DFT results

ferroelectric orthorhombic (Pca2_1) Hf0.5Zr0.5O2 with 1.56% uncompensated oxygen vacancies (per O site), clamped to the polar phase's (111) plane at -2% biaxial strain, in its own lowest orientation, one quasi-random Hf16Zr16O63 cell; PBEsol (remark: not checked against measurements); total energy difference with respect to the Pca2_1 ferroelectric film: -0.3 meV per formula unit
wurtzite AlN [P63mc], Se atom occupying a N lattice site, charge 0, spin 1/2, about Cs symmetry, nucleus: Al with 4 N at 1.88 to 1.92 Å, 3.27 Å from the atom with the most spin; r²SCAN on HSE06 geometries (remark: the isotropic part lacks core polarization); a_iso(²⁷Al): 47.7 MHz; ²⁷Al dipolar hyperfine coupling b (A∥ = a_iso + 2b): 1.37 MHz
alpha-quartz GeO2 [P3121], Au interstitial; HSE06 (remark: a lower state may be missing; spin-orbit coupling matters here, and is left out; less sure for a partly filled d or f shell; the carriers may be the host's own; a charge may not be stable; the host's gap may be too narrow; this method missed its lab check); (3+/2+) level relative to the valence band maximum: 0.67 eV; (3+/2+) level's depth below the conduction band minimum: 4.92 eV
the reaction SiH2Cl2* → SiHCl2* + H* on Ni/Si-terminated NiSi(111) precovered with 1.3 iPr-amd per nm², 1.54 nm² cell, iPr-amd: N,N'-diisopropylacetamidinate; r²SCAN+rVV10//rev-vdW-DF2 (remark: the same calculation in rev-vdW-DF2 missed its lab check on clean surfaces' barriers; the saddle is mainly another motion than the bond's breaking; the clean surface's cell may differ in width); transition-state destabilization relative to the clean surface, both energies referenced to the gas (positive = less stable): -0.10 eV
wurtzite GaN [P63mc], Mn on Ga's site next to interstitial Li, charge 0, spin 5/2, about Cs symmetry, nucleus: Ga with 4 N at 1.92 to 1.96 Å, 3.18 Å from the atom with the most spin, mean of 2 alike; PBEsol on HSE06 geometries (remark: the isotropic part lacks core polarization); isotropic hf interaction constant a of ⁶⁹Ga: 9.61 MHz; axial hyperfine coupling constant b of ⁶⁹Ga (with A∥ = a + 2b): 0.55 MHz
hydroxylated m-HfO2(-111) (2.3 terminal OH and 2.3 μ-OH per nm²), band of the symmetric Hf-O stretch of OH bonded to two Hf (mixed with the bend of OH bonded to two Hf; Hf-O stretch of OH bonded to two Hf; 2 modes per cell) at the reacting site before the step O-H* + O-HfCl3* → (O)2HfCl2* + HCl (earlier: HfCl4 binds at O-H and loses Cl as HCl), 1.3 nm² cell; rev-vdW-DF2; mean bond length ⟨r⟩ of the stretching bonds: 2.121 Å
substitutional Cl on the O site in amorphous In-Zn-O (In:Zn = 5:1), charge +1, as a chloride ion, with Cl bonded to In at 2.72 Å, Zn at 2.76 Å, In at 2.90 Å; r2SCAN (remark: a learned potential made the glass; it settled at another place or with other bonds); largest harmonic vibrational wavenumber with only the defect atoms free to move: 200 cm^-1; Bader charge of that Cl: -0.71 e
gas-phase protolysis TaH3Cp2 + CH3CH2OH → TaH2(CH3CH2O)Cp2 + H2; ωB97X-D3(BJ); entropy of activation at 298 K and 1 bar (singlet pathway, from separated reactants): -171.7 J/(mol K); change in zero-point energy on going from the free reactants to the singlet transition state: -4.4 kJ/mol
interstitial H near the interface of amorphous Y2O3 on amorphous SiO2, 3.9 Å into the amorphous SiO2 from interface 1, bonded to 1 O at charge +1, bonded to 1 Si at charge -1; r2SCAN (remark: one site in one model; its depth differs with its charge; the same calculation in HSE06 missed its lab check); ε(+1/-1) − E_VBM, a-Y2O3: 2.30 eV
monoclinic (P21/c) Hf0.5Zr0.5O2 with Sr on 6.25% of the cation sites and W on 6.25% of the cation sites, stress-free, one quasi-random Hf14Zr14Sr2W2O64 cell; HSE06 (remark: not checked against measurements); min(apc, bpc, cpc): 5.167 Å; intermediate axis length of the pseudocubic unit cell: 5.199 Å; longest edge of the pseudocubic cell: 5.346 Å
HCHO adsorbed on CH2CHCH2-precovered Ru(0001) with 2.9 CH2CHCH2 per nm², 1.02 nm² cell; rev-vdW-DF2; adsorbate net charge from Bader charge analysis: -0.67 e; work function change upon adsorption, ΔΦ: 0.05 eV; upper end of the adsorbate's harmonic vibrational spectrum: 2854 cm^-1
anatase-type TiO2 with a clean exposed (101) plane, ordered monolayer of the phosphonic acid C11H26NO3P (R-PO(OH)2 → RPO3H* + H*, R = 11-aminoundecyl, H* on a surface anion), 3.45 molecules per nm², 2 per cell; BEEF-vdW on rev-vdW-DF2 geometries (remark: not checked against measurements); energy change per molecule on reaction of the gas with the uncoated surface (negative if energy is released): -2.40 eV
a 6-atom Pd cluster on monolayer 1T-PtSe2, lowest form found, unreacted with the surface; rev-vdW-DF2 (remark: the same calculation in r2SCAN+rVV10 missed its lab check; rests on an intact structure that is metastable against reacting with the surface); energy per atom to break the cluster up completely into isolated adatoms on the surface: 0.35 eV; energy to remove one atom from the cluster as an isolated adatom: 0.56 eV; energy per metal atom referenced to the bulk phase of the metal: 1.22 eV; per-atom atomization energy of the supported cluster, to free atoms and the bare surface: 2.81 eV; E_frag (4 + 2 atoms, fragments adsorbed): 0.82 eV; E_frag (3 + 3 atoms, fragments adsorbed): 0.81 eV
BP (F-43m) with Be on 3.12% of the B sites (1.3×10²¹ cm⁻³), periodic array of neutral dopants, at the undoped r2SCAN lattice, no spin-orbit coupling; LAK on r²SCAN geometries (remark: not checked against measurements); number of valence-band holes per acceptor: 1
pristine Nb(110) surface, reaction Ti(NMe2)4 → Ti(NMe2)3* + NMe2* (dissociative adsorption), 1.23 nm² cell; RPBE//r²SCAN+rVV10 (remark: r2SCAN+rVV10 missed its lab check on barriers; its electronic state is in doubt); Ea (relative to the adsorbed state): 0.48 eV; ETS relative to separated reactants: 0.76 eV; backward reaction barrier: 0.10 eV; Ea,overall (largest energy increase from any state to a later one): 0.76 eV
adsorbed BCl3 on clean GaSb(110), coverage 0.63 per nm², intact; r²SCAN+rVV10; shortest B_ads–Sb_surf bond distance: 2.36 Å; largest change in B-Cl bond length on adsorption: 0.145 Å